VCuO3(010) surface (space group Cm), slab thickness = 7.8 Å by vdW-DF2 → maximum atom-resolved spin moment 0.000 μB